First-principles data

SiHMe3 adsorbed on fluorinated bixbyite Y2O3(111), with 3.1 bridging F per nm², undissociated, 0.52 molecules/nm²; r2SCAN+rVV10; net Bader charge of the adsorbate: -0.02 e; ΔE_vac on adsorption: -0.29 eV
cubic BAs in F-43m, (Si_B–Hᵢ) defect complex, charge 0, C3v symmetry, local vibrational mode: the 2nd highest of 4, a bend or wag of H across its bond to Si, 2-fold degenerate; r²SCAN; change in harmonic wavenumber upon deuteration at the defect's H site: -314.1 cm^-1; harmonic isotopic frequency ratio ω_H/ω_D (D substituted for the H atom of the defect): 1.401
reaction Sc(N(CH3)2)3(g) + 3 SiH2I2(g) → ScSi(s) + 2 SiHI3(g) + 3 CH3NCH2(g) + 7/2 H2(g); ωB97M-V with measured sublimation enthalpies and rev-vdW-DF2's formation energy of the solid (remark: this method missed its lab check); change in enthalpy on reaction, ΔH, at 298 K: 2.10 eV
Ni at the coincidence interface of Mo(110) with two sheets of graphene, one solute atom per 1.12 nm², matched at 16:22 surface cells, rotated by 6.2°, graphene strained by -0.1% and -2.6%; RPBE+D4 (remark: the same calculation in r2SCAN missed its lab check; an idealized interface, with no sites tried inside the graphene; its dispersion energy is unsure; its electronic state is unsure); free-surface minus interface segregation energy per solute atom (Rice-Wang, negative = embrittling), with the solute on the Mo fracture surface: 0.06 eV
ferroelectric orthorhombic HfO₂, (C_O–C_O) defect complex, charge -1, spin 1/2, on the O site with 4 Hf at a mean 2.18 Å and the O site with 4 Hf at a mean 2.18 Å, about C1 symmetry, nucleus: Hf with 6 O at 2.05 to 2.27 Å and 1 C at 2.33 Å, 3.56 Å from the atom with the most spin; DD-PBE0 on HSE06 geometries (remark: hardly checked against measurements for such a metal; the electron may be partly the host's own; the orbital term is left out, and may be large; the isotropic part lacks core polarization); Hf-177 isotropic HFCC: 76.4 MHz; ¹⁷⁷Hf dipolar HFC A_dip (A∥ = A_iso + 2A_dip): 4.21 MHz
HfSiO₄ in I4₁/amd, (Si_Hf–Si_Hf) defect complex, charge +2, spin 1, about C1 symmetry, nucleus: Hf with 8 O at 2.08 to 2.33 Å, 4.01 Å from the atom with the most spin; PBEsol on HSE06 geometries (remark: the isotropic part lacks core polarization); Hf-177 isotropic HFCC: -7.03 MHz; ¹⁷⁷Hf dipolar HFC A_dip (A∥ = A_iso + 2A_dip): -0.20 MHz
aluminum adatom on iridium (110); transition-state theory on RPBE with PBEsol's prefactor (remark: the same calculation in r2SCAN+rVV10 missed its lab check on barriers); per-path rate constant for hopping in the lowest-barrier direction at 25 °C: 4.5e+07 s⁻¹; per-path rate constant for hopping in the lowest-barrier direction at 100 °C: 4.2e+08 s⁻¹; per-path rate constant for hopping in the lowest-barrier direction at 250 °C: 5.2e+09 s⁻¹; per-path rate constant for hopping in the lowest-barrier direction at 400 °C: 2.1e+10 s⁻¹
an O vacancy near the interface of amorphous HfO2 on amorphous Al2O3, 0.1 Å into the amorphous Al2O3 from interface 1, at a site bonded to 1 Al + 2 Hf; HSE (remark: one site in one model; the glass itself may hold the carrier; the defect moves or rebonds away from this site; a lower structure may be missing; this method missed its lab check; includes rebonding); offset ΔQ of the potential energy minima in the configuration coordinate diagram, +2/-1: 16.3 amu^½ Å
the gas-phase abstraction Si(OCH3)4 + F → Si(OCH2)(OCH3)3 + HF; PW6B95-D3(BJ)//ωB97X-D3(BJ); enthalpy of reaction at 298 K: -158.1 kJ/mol
Ti₂AlN in P6₃/mmc, point defect Mn_Ti; PBEsol on r2SCAN geometries; magnetic moment on the Mn atom: 2.19 μ_B
(0001) face of beta-Si₃N₄ carrying 6.0 NH₂ sites and 6.0 NH sites per nm², gain peak (mostly the antisymmetric C-H stretch of CH3 bonded to N) in the infrared difference spectrum (after less before, reacting groups only, field normal to the surface, 20 cm-1 line width) of the step N-Hf(NH2)(NMe2)2* + NH3 → N-Hf(NH2)2(NMe2)* + HNMe2 (earlier: Hf(NMe2)4 binds at N-H and loses NMe2 as HNMe2, then NH3 replaces the grafted group's NMe2 with NH2, releasing HNMe2), slab model with a cell area of 1.5 nm²; r2SCAN+rVV10 (remark: such values missed their lab check in r2SCAN+rVV10; the product may have lower forms); ω_harm: 2944 cm^-1
bare Mo(110), C atom (bonded to H and 2 C, and to Mo of the surface; C-C 1.44 to 1.45 Å, C-surface Mo 2.61 Å) of intact adsorbed NiCp2, coverage 0.89 per nm²; r2SCAN+rVV10 (remark: partly dissociated, with a bond stretched by over 18%; at best metastable, as a reacted form is lower); bond distance R(C–H): 1.08 Å; Δz above the uppermost heavy atom of the adsorbate-free surface: 2.2 Å